Simulation summary

At the GGA-PBE level, the (001) surface of clinopyroxene MgGeO3 (space group C2/c) (5.1 Å film) (remark: doubtful: it includes the strain energy of another functional's geometry) shows a surface energy of 1.08 J/m².
According to GGA-PBEsol, the (110) surface of Ru2CoSn (space group Fm-3m) (6.5 Å film) has a surface energy of 1.91 J/m².